Computed values

We ran r²SCAN+rVV10 on an F atom (bonded to Ru of the surface; one of 3 alike) of reacted ClF3 (split into Cl (on Ru) and 3 × F (on Ru)) on Ru(0001), with a quarter layer of O in hcp hollows (2×2) (coverage 0.99 per nm²) (remark: other products may be lower) and found that its r(F_ads–Ru_surf) is 1.92 angstrom and its z − z(top heavy atom of the adsorbate-free surface) is 0.7 angstrom.